Computed values

[EAM (force field)] monoclinic Ta2W2Mo3 in C2/m: isotropic shear modulus μ (Hill approximation) = 113.7 GPa, Young's modulus (Voigt–Reuss–Hill average) = 297.1 GPa, Poisson's ratio νH in the Hill approximation = 0.306, aggregate compressional wave velocity VP = 5.242 km/s, polycrystalline shear wave velocity = 2.771 km/s, ΘD (elastic) = 363.8 K
[PBE+D3(BJ)] anti-K2NiF4-type Ca4Bi2O, -1.5% uniaxial deformation along [001]: strain energy Es = 1.516 meV atom⁻¹, uniaxial stress σ (positive in tension) = -1.257 GPa
[rSCAN] cubic Ni in Fm-3m, ferromagnetic order: largest local spin magnetic moment μ_spin = 0.820 μ_B; vs measured: Ni (fcc, Fm-3m): ordered moment = 0.6 μB (for Ni, 0 K, neutron diffraction)
[PBEsol] MnP-type NiSi in Pnma, +2% uniaxial deformation along [001]: DOS within ~0.2 eV of EF = 0.314 states/eV per atom